Simulation summary

We ran CHGNet 0.3.0+D3(BJ) (machine-learned potential) on ordered In<sub>0.625</sub>Sc<sub>0.375</sub>N (Cmm2) (biaxial ε<sub>∥</sub> = +0.75%, (010) plane) and found that its energy difference ΔE with respect to the unstrained lattice is 0.634 meV per atom and its mean in-plane stress σ<sub>∥</sub> (positive = tensile) is 0.894 GPa.

When L12 TiPt<sub>3</sub> (Pm-3m) (biaxial ε<sub>∥</sub> = -1.2%, (001) plane) is calculated with MS2, the DOS within ~0.2 eV of E<sub>F</sub> is 0.327 states/eV per atom and the average Fermi velocity is 3.059 10⁵ m/s.

We ran RPBE on a sheet of CdF2 (+0.8% uniaxial strain along a shortest lattice vector) and found that its lowest optical phonon frequency at Γ (imaginary shown as negative) is 238.8 cm⁻¹.

We ran EAM (force field) on FeCo<sub>2</sub>Ni (P4/mmm) ((001)-plane biaxial strain: +3.6%, cell clamped out of plane) and found that its energy difference ΔE with respect to the unstrained lattice is 27.36 meV per atom and its mean in-plane stress σ<sub>∥</sub> (positive = tensile) is 9.901 GPa.

We ran PET-MAD-S 1.6 (machine-learned potential) on MoSiC<sub>2</sub> (P6<sub>3</sub>mc) and found that its lowest optical phonon frequency at Γ (imaginary shown as negative) is 85.10 cm⁻¹.

When MoSeTe (P-3m1) (-1.2% biaxial strain in the (0001) plane) is calculated with PBE+D3(BJ) (remark: without LO-TO splitting), the highest Γ-point phonon frequency is 325 cm⁻¹.

When manganese antimonide (MnSb) (P6<sub>3</sub>/mmc) (initially P63/mmc) is calculated with DFT (r2SCAN), the DOS within ~0.4 eV of E<sub>F</sub> is 0.427 states/eV per atom, the spin polarisation of the electronic states near the Fermi level is 3.85 % and the maximum atom-resolved spin moment is 3.462 μ_B. As measured, MnSb (P63/mmc) has an ordered moment of 3.3 μB (powder, for Mn, 293 K, form factor extrapolated to H = 0, neutron diffraction).

We ran r2SCAN+SOC on Ta<sub>4</sub>AlC<sub>3</sub> MAX phase ((0001)-plane biaxial strain: +2.4%, cell clamped out of plane) and found that its computed band gap is 0.00 eV. When unstrained Ta4AlC3 (β, P63/mmc) is measured, the band gap is 0 eV (metallic, no gap).

We ran r2SCAN+rVV10 on SnPbO<sub>2</sub> (P4mm) (biaxial ε<sub>∥</sub> = -3%, (001) plane) (remark: without LO-TO splitting) and found that its highest Γ-point phonon frequency is 510 cm⁻¹.

We ran rev-vdW-DF2 on MoO3 (Cmcm) (-2.4% biaxial strain in the (010) plane) and found that its lattice constant a is 3.677 Å, its c is 3.658 Å, its density is 4.725 g cm⁻³, its average nearest-neighbour interatomic distance is 1.787 Å, its shortest center-to-vertex distance in the Mo coordination polyhedron is 1.680 Å and its longest Mo bond length in the first coordination shell is 1.680 Å. As measured, unstrained MoO3 (molybdite, orthorhombic, Pnma) has a density of 4.692 g/cm³ (294 K).

We ran WC on cubic BaF2 (Fm-3m) and found that its computed band gap is 6.78 eV. Experimentally, it has a band gap of 10.5 eV.

When InGa<sub>2</sub>Sb<sub>3</sub> (I-4m2) is calculated with DFT (LDA) (remark: without LO-TO splitting), the highest Γ-point phonon frequency is 215 cm⁻¹.

We ran DFT (PBEsol) on HfSn<sub>3</sub>O<sub>8</sub> (I-42m) (in the unit cell of HfZr<sub>3</sub>O<sub>8</sub>) and found that its lowest optical phonon frequency at Γ (imaginary shown as negative) is -125.6 cm⁻¹, its one-third of the trace of the high-frequency dielectric tensor is 5.228, its n<sub>∞</sub> (orientational average) is 2.287 and its signed birefringence (n<sub>ε</sub> − n<sub>ω</sub>) is -0.076.

When Mo2S3Se (Pmn21) (-1.5% biaxial strain in the (010) plane) is calculated with PBE+D3(BJ), the computed E<sub>g</sub>^dir is 1.085 eV.

When ordered SnS<sub>0.5</sub>Se<sub>0.5</sub> (P4/nmm) (in the unit cell of Pb<sub>2</sub>SSe) is calculated with DFT (r2SCAN), the average nearest-neighbour interatomic distance is 2.655 Å and the average distance from the Sn site to its 6 nearest neighbors is 3.041 Å.

We ran PBE+D3 on Na2Cl3 (R-3c) and found that its computed band gap is 0.00 eV.